DFT results

1. F-terminated Si(100)-(2×1) (one F per dimer atom), one impact of a neutral 25 eV Ar atom, incident along the normal, aimed at a point 0.1 Å from the highest Si atom, on a line that passes 0.59 Å from F 1.5 Å above the top and 0.10 Å from Si at the top, slab at 0 K, depths below the host's highest atom, negative above it: r2SCAN molecular dynamics (remark: one trajectory, not a mean) kinetic energy of the slab (at 1.2 fs) 0.00 eV, kinetic energy of the slab (at 7.1 fs) 0.00 eV, kinetic energy of the slab (at 13.1 fs) 0.07 eV, kinetic energy of the slab (at 19.7 fs) 3.11 eV, kinetic energy of the slab (at 21.3 fs) 5.33 eV, kinetic energy of the slab (at 30.3 fs) 16.30 eV
2. clean (100)-oriented tungsten surface, one impact of a neutral 25 eV He atom, normal incidence, impact parameters 0.81 Å to top-layer W and 1.67 Å to W at depth 1.5 Å, slab at 0 K, depth measured from the topmost host atom, positive inward: r2SCAN molecular dynamics (remark: one trajectory, not a mean) kinetic energy of the slab (at 48 fs) 5.96 eV, kinetic energy of the slab (at 91.5 fs) 3.92 eV, kinetic energy of the slab (at 175.5 fs) 2.50 eV
3. clean (111)-oriented platinum surface, one impact of a neutral 6.8 eV Xe atom, angle to normal: 30°, impact parameters: 1.73 Å and 1.21 Å (two top-layer Pt atoms), slab temperature: 0 K, depth origin: topmost host atom, positive downward: r2SCAN molecular dynamics (remark: one trajectory, not a mean) kinetic energy of the slab (at 1.3 fs) 0.00 eV, kinetic energy of the slab (at 24 fs) 0.00 eV, kinetic energy of the slab (at 44.4 fs) 0.00 eV, kinetic energy of the slab (at 65 fs) 0.00 eV, kinetic energy of the slab (at 86.6 fs) 0.06 eV, kinetic energy of the slab (at 113.4 fs) 1.13 eV